Calculated properties

## Li8SiGeO8 [Amm2], +1.6% uniaxial strain along [010], other dimensions held
PET-OMAD-S (machine-learned potential) results
energy relative to the unstrained cell: 1.187 meV/atom
uniaxial stress, positive in tension: 2.560 GPa

## Ag2S (silver sulfide) [Pn-3m]
r²SCAN results
computed smallest direct gap: 1.916 eV
experiment: Ag2S (low-temperature monoclinic, P21/c): band gap 1.0 eV (298 K)

## sodium magnesium arsenide (NaMgAs) [P4/nmm], -2.25% biaxial strain in the (001) plane, other dimensions held
r²SCAN+rVV10 results
energy relative to the unstrained cell: 5.104 meV/atom
mean in-plane stress, positive in tension: -2.140 GPa

## C3Si5 [Amm2]
GGA-PBEsol results
volume: 12.2 Å³/atom

## α-Sr3P2O8
GGA-PBEsol results
energy of formation: -3.01 eV/atom
experiment: formation enthalpy -980 kcal/mol (298 K)

## Sn2SiGeO8 [P1], -0.8% biaxial strain in the (010) plane
r²SCAN results
energy relative to the unstrained cell: 0.298 meV/atom
mean in-plane stress, positive in tension: -0.318 GPa

## Nb2C (diniobium carbide) [P-3m1], -1.5% uniaxial strain along [11-20]
GGA-PBEsol results
density of states within about 0.2 eV of the Fermi level: 0.458 states/eV per atom

## niobium tungsten selenide (NbW3Se8) [Pm]
r²SCAN+D3(BJ) results
density of states within about 0.4 eV of the Fermi level: 0.335 states/eV per atom

## Al2PAs [R3m]
PBE+SOC results
computed band gap: 1.33 eV

## barium calcium titanium oxide (BaCaTi2O6) [P4/mmm], -0.75% biaxial strain in the (001) plane
PET-MAD-S 1.6+D3(BJ) (machine-learned potential) results
energy relative to the unstrained cell: 1.684 meV/atom
mean in-plane stress, positive in tension: -3.047 GPa

## MgZnSSe [P3m1]
HSE results
computed smallest direct gap: 2.892 eV

## CaCN2 (calcium cyanamide) [R-3m], +2.4% uniaxial strain along [11-20]
SCAN results
hole mass (harmonic mean over directions): 0.880 m_e
energy relative to the unstrained cell: 1.936 meV/atom
uniaxial stress, positive in tension: 1.811 GPa

## Mg2AsI [R3m], +3% biaxial strain in the (0001) plane
GGA-PBEsol results
strain normal to the (0001) plane: -2.058 %

## Sc6InN7 [R-3m]
PET-MAD-S 1.6 (machine-learned potential) results
lowest optical phonon at the zone centre (negative if imaginary): 86.90 cm⁻¹

## Li2MnO2 [P-3m1]
GGA-PBEsol results
lowest optical phonon at the zone centre (negative if imaginary): 159.7 cm⁻¹

## sodium tantalum niobium oxide (Na2TaNbO6) [P4/m]
GGA-PBEsol results
mean electron mass: 0.41 m_e